With HSE, we obtain for C on Sb's site in GaAlSb2 (space group P-4m2) (an ordered alloy) a shortest C–Al bond length, q = -1 of 2.03 Å and an off-center distance of the C dopant, charge state -1 of 0.04 Å.